Calculations on gaseous SnMe2I (name: iododimethyltin) with ωB97M-V//ωB97X-D3(BJ) (remark: not checked against measurements) yield a vertical IE of 7.65 eV, an AIE of 6.82 eV and an AEA of 2.46 eV.

Calculations on gaseous YBr2 (name: yttrium dibromide) with r²SCAN-D4//ωB97X-D3(BJ) (remark: not checked against measurements) yield a vertical IE of 6.58 eV, an AIE of 6.47 eV, an EA (vertical) of 1.20 eV, an AEA of 1.29 eV and an anion vertical electron detachment energy (VEDE) of 1.44 eV.

With ωB97M-V//ωB97X-D3(BJ), we obtain for gaseous Ti(OH) (name: hydroxotitanium) (remark: not checked against measurements; a ground state's spin is unsure) a vertical IE of 6.43 eV, an AIE of 6.35 eV, an EA (vertical) of 0.74 eV and an AEA of 0.80 eV.

With r²SCAN-D4//ωB97X-D3(BJ), we obtain for gaseous n-C3F7OCH3 (name: heptafluoropropyl methyl ether) (remark: this method's mean absolute error is over its lab check's limit) a vertical IE of 11.48 eV.

Calculations on gaseous CHF=CF (name: 1,2-difluorovinyl radical) with CCSD(T)//ωB97X-D3(BJ) (remark: not checked against measurements) yield a vertical IE of 10.68 eV, an EA (vertical) of 1.26 eV and an anion vertical electron detachment energy (VEDE) of 2.65 eV.

With CCSD(T)//ωB97X-D3(BJ), we obtain for gaseous Al(iPr)2 (name: diisopropylaluminium) (remark: not checked against measurements) a vertical IE of 6.67 eV, an EA (vertical) of 0.84 eV, an AEA of 1.16 eV and an anion vertical electron detachment energy (VEDE) of 1.39 eV.

Calculations on gaseous c-C4HF7 (name: heptafluorocyclobutane) with PBE0-D3(BJ)//ωB97X-D3(BJ) yield a vertical IE of 11.70 eV.

Calculations on gaseous BCl(NEt2) (name: chloro(diethylamido)boron) with B2GP-PLYP-D3(BJ)//ωB97X-D3(BJ) (remark: not checked against measurements) yield a vertical IE of 7.66 eV, an AIE of 6.07 eV, an EA (vertical) of 0.03 eV, an AEA of 0.46 eV and an anion vertical electron detachment energy (VEDE) of 1.04 eV.

With CCSD(T)//ωB97X-D3(BJ), we obtain for gaseous benzotriazole a vertical IE of 9.12 eV and an AIE of 8.87 eV.

Calculations on gaseous Hf(NEt2)2 (name: bis(diethylamido)hafnium) with r²SCAN-D4//ωB97X-D3(BJ) (remark: not checked against measurements) yield a vertical IE of 5.57 eV and an IE_ad (rearranged cation structure) of 4.72 eV.

Calculations on gaseous ZrCl4(CO) (name: carbonyltetrachlorozirconium) with B2GP-PLYP-D3(BJ)//ωB97X-D3(BJ) (remark: not checked against measurements) yield a vertical IE of 11.54 eV, an AIE of 10.54 eV, an EA (vertical) of 1.11 eV, an AEA of 1.96 eV and an anion vertical electron detachment energy (VEDE) of 2.66 eV.

Calculations on gaseous CoI(CO)2 (name: dicarbonyliodocobalt) with CCSD(T)//ωB97X-D3(BJ) (remark: not checked against measurements; lacks the spin-orbit correction) yield a vertical IE of 8.67 eV.